When the reaction ZnEt2 → ZnEt* + Et* (ZnEt2 = diethylzinc) at a full inhibitor layer of (dimethylamino)trimethylsilane (bound by SiMe3(NMe2) → SiC5H14N* + ½ H2; 2.0 per nm²), less one molecule per cell, on clean (110) facet of Mo (supercell area of 1.54 nm²) is calculated with optB88-vdW//r2SCAN+rVV10 (remark: not checked against measurements), the ΔE, separated reactants → adsorbed products is -2.58 eV.
When the reaction Ru(EtCp)(dmpd)* → Ru(cyclo[C(CHCH3)CHCHCHCH])(dmpd)* + H* on Ru(0001) (dmpd: 2,4-dimethylpentadienyl) is calculated with optB88-vdW//rev-vdW-DF2 (remark: this method puts whole depositions too far uphill; an adsorbed state has a lower form, perhaps behind a barrier), the reaction energy at infinite separation of the adsorbed species is -2.47 eV.